LDA predicts that ordered BaSrTiSe2.5S1.5 (P1, triclinic) (remark: doubtful) has a hole eff. mass (directional harmonic avg.) of 1.242 m_0.